PBEsol run on Ru (Fm-3m), under uniaxial tension along [211], all other stress components relaxed (remark: not checked against measurements; in r2SCAN an instability sets in before the peak) finished: critical engineering strain ε_c at peak tensile stress = 20 %
PBEsol run on Pd2Al3 (P-3m1), D513, tensile strain along [2-1-10], remaining stresses relaxed (remark: not checked against measurements; in r2SCAN an instability sets in before the peak) finished: critical engineering strain ε_c at peak tensile stress = 22.5 %